{"compound": "NiAs-type CrSb", "space_group": "P63/mmc", "system": "no spin", "method": "LDA", "remark": "doubtful: it includes the strain energy of another functional's geometry", "total energy with respect to the ferromagnetically initialized calculation [meV per Cr atom]": 26.29}
{"compound": "tetragonal chromium tantalum nitride (CrTaN2)", "space_group": "P4/mmm", "system": "non-spin-polarized", "method": "WC", "remark": "doubtful: it includes the strain energy of another functional's geometry", "total energy with respect to the ferromagnetically initialized calculation [meV per Cr atom]": 397.5}
{"compound": "spinel ZnCr2S4", "space_group": "Fd-3m", "system": "non-spin-polarized", "method": "PBE", "total energy with respect to the ferromagnetically initialized calculation [meV per Cr atom]": 1177}
{"compound": "antiperovskite Cr3PtN", "system": "non-spin-polarized", "method": "rSCAN", "remark": "doubtful: it includes the strain energy of another functional's geometry", "total energy with respect to the ferromagnetically initialized calculation [meV per Cr atom]": 150.2}